formula  space group  expt.  functional  G-modulus [GPa]  E [GPa]  Poisson ratio  density [g/cm³]  modulus of hydrostatic compression [GPa]  universal anisotropy index (5G_V/GR + KV/KR − 6)
ScMoB2  Amm2  -  r2SCAN  169  398  0.18  5.91  201  0.33
orthorhombic CuAg4Ga2  Cmmm  -  r2SCAN  29.9  81.1  0.36  8.93  94.6  1.9
tetragonal LuCo2Ge2  I4/mmm  -  r2SCAN  80.7  197  0.22  9.61  118  0.08
Ba2TaS4  I4/mmm  -  r2SCAN+rVV10  35.6  91.6  0.29  5.39  70.9  0.68
dolomite-type CaSn(BO3)2  -  density 4.2 g/cm³ (nordenskiöldine, dolomite type, natural mineral)  r2SCAN  64.2  165  0.29  4.17  122  1.2
tetragonal Sr4CaMn2O6S2  P-4m2  -  r2SCAN  34.5  91.7  0.33  4.36  88.2  1.4
orthorhombic Y3Mg2RhIr2Zn  Amm2  -  r2SCAN  38.7  103  0.33  8.06  101  0.49
triclinic C16H7CuN9  P-1  -  r2SCAN+rVV10  6.3  16.5  0.31  1.72  11.9  4.6
tetragonal Cu2ZnInSe4  I-42m  -  r2SCAN  21.4  57.9  0.35  5.63  65.2  0.96
tetragonal LaIr2SnAs  P4/nmm  -  r2SCAN  54.9  146  0.33  11.6  146  0.09
TiVO3  R-3  -  r2SCAN+U  89.1  231  0.30  4.65  188  0.28
orthorhombic YScPdPt  Amm2  -  r2SCAN  33.1  90.1  0.36  8.85  105  0.45
Al2Te5  I4/m  -  r2SCAN+rVV10  20.6  47.8  0.16  5.16  22.4  0.35
monoclinic C12H12CoN8  P2_1/c  -  r2SCAN+rVV10  12.2  31.8  0.30  1.82  19.8  3.3
rhombohedral Ba6NiPdAu2  R3  -  r2SCAN  9.1  23.8  0.31  5.56  21.4  0.12
monoclinic Zr2TiNi4P4  Pm  -  r2SCAN  90.7  230  0.27  6.28  166  0.18
orthorhombic CaRuZn  Imma  -  r2SCAN  45.6  119  0.30  6.36  99.1  0.52
LaZn3In  Cmme  -  r2SCAN  40.9  103  0.26  7.12  72.6  0.50
Sr2Pd3Cu  R-3m  -  r2SCAN  33.1  87.7  0.33  7.82  83.7  0.30
tetragonal VMo5Cr4  P4/mmm  -  r2SCAN  108  281  0.30  8.91  234  0.50
tetragonal HoTiGe  P4/nmm  -  r2SCAN  60.9  150  0.24  7.63  94.8  0.67
SrCaSn2S4  P2/m  -  r2SCAN+rVV10  33.4  84.4  0.26  4.09  59.5  1.3
tetragonal Ag4Zn2Sn  I4/mmm  -  r2SCAN  12.2  35.0  0.43  8.92  86.5  2.6
famatinite (Cu3SbS4)  -  density 4.687 g/cm³ (famatinite, 299 K, X-ray density)  r2SCAN  30.1  79.9  0.33  4.72  76.9  0.84